Q: What does r²SCAN give for a (11-20)-oriented surface of trigonal Ta10Ge7 (P-31m) (7.7 Å slab)?
A: The electron work function is 4.17 eV.